Calculations on tetragonal La2RuAlO6 [I4/m, tetragonal] (biaxially strained by +1% in the (001) plane) with PBE yield a total magnetic moment per atom of 0.1 μ_B/atom.

With LDA, we obtain for CoAgCu4 [Pm] a total magnetic moment per atom of 0.2 μ_B/atom.

Calculations on tetragonal ZrVN2 [P4/mmm, tetragonal] (at a pressure of 2.5 GPa) with PBEsol yield a total magnetic moment per atom of 0.2 μ_B/atom.

With LDA (VWN), we obtain for rhombohedral MnS2 [R-3m, rhombohedral] a total magnetic moment per atom of 0.9 μ_B/atom.

Calculations on orthorhombic Ti6Co3Al7 [Pmm2, orthorhombic] (applied [100]–[010] shear of +1.2%) with PBE yield a total magnetic moment per atom of 0.0 μ_B/atom.

With PBEsol, we obtain for cubic GdScIr4 [F-43m, cubic] a total magnetic moment per atom of 1.2 μ_B/atom.

Experiment gives Fe0.5Ni0.5 (alloy, Fm-3m) a saturation moment per atom of 1.56 μB (single crystal, 300 K, disordered, volume magnetization). With r²SCAN, we obtain for rhombohedral FeNi [R-3m, rhombohedral] a total magnetic moment per atom of 1.7 μ_B/atom.

With PBE, we obtain for EuPd2Ge2 [P4/nmm] (+1.5% biaxial strain in the (110) plane, other dimensions held) a total magnetic moment per atom of 1.4 μ_B/atom.

With r²SCAN, we obtain for trigonal CdMnS2 [P3m1, trigonal] (remark: not the ground state) a total magnetic moment per atom of 1.2 μ_B/atom.

Experimentally, Mn2CrO4 (spinel) has a saturation moment per atom of 0.154 μB. Calculations on monoclinic Mn2CrO4 [Cc, monoclinic] with r²SCAN yield a total magnetic moment per atom of 0.0 μ_B/atom.

Calculations on orthorhombic W3Mn3B4 [Amm2, orthorhombic] (ε_[001] = +3%, uniaxial) with LAK yield a total magnetic moment per atom of 0.7 μ_B/atom.

Calculations on TaVO4 [P-421m] (on the lattice of TaNbO4) with PBE yield a total magnetic moment per atom of 0.3 μ_B/atom.

Calculations on ZnCoNiO4 [Imma] with PBE yield a total magnetic moment per atom of 0.1 μ_B/atom.

With HSE06, we obtain for CuV2S4 [Fd-3m] (at 1.5 GPa) a total magnetic moment per atom of 0.4 μ_B/atom.

Calculations on hexagonal Mn2SbCl [P-6m2, hexagonal] with PBE yield a total magnetic moment per atom of 0.0 μ_B/atom.

With r²SCAN, we obtain for orthorhombic Sb2Fe2Ga2O9 [Pbam, orthorhombic] a total magnetic moment per atom of 0.0 μ_B/atom.

Calculations on monoclinic RuCo [Pm, monoclinic] ((001) biaxial strain, ε∥ = +1.5%, ε⊥ = 0) with LDA yield a total magnetic moment per atom of 0.4 μ_B/atom.

With r²SCAN, we obtain for tetragonal LaMnAg2 [P4/mmm, tetragonal] a total magnetic moment per atom of 1.1 μ_B/atom.

With PBEsol, we obtain for monoclinic Mn2AlSb [P21, monoclinic] (biaxially strained by +1.6% in the (100) plane) a total magnetic moment per atom of 1.1 μ_B/atom.

Calculations on triclinic Li2Mn5Si4O14 [P1, triclinic] with PBE+U yield a total magnetic moment per atom of 0.2 μ_B/atom.

With PBEsol, we obtain for monoclinic FeNi7 [C2/m, monoclinic] a total magnetic moment per atom of 0.9 μ_B/atom.

With PBE, we obtain for Pb2AsVO6 [Pmm2] a total magnetic moment per atom of 0.0 μ_B/atom.

Calculations on PFeO3 [P4mm] (at 5 GPa) with LDA+U yield a total magnetic moment per atom of 1.0 μ_B/atom.

With PBE, we obtain for tetragonal WVO4 [I-4m2, tetragonal] (starting from the I-4m2 structure) a total magnetic moment per atom of 0.4 μ_B/atom.